First-principles data

[r2SCAN on HSE06 geometries] wurtzite GaN in P63mc, Ca on Ga's site next to Fe on Ga's site, charge +1, spin 5/2, about Cs symmetry, nucleus: Ga with 4 N at 1.93 to 1.96 Å, 3.21 Å from the atom with the most spin, mean of 2 alike (remark: the ground state is unsure): quadrupole coupling eQVzz/h of ⁶⁹Ga = 7.86 MHz, net spin on the atom (in its Voronoi cell) = 0.013 electrons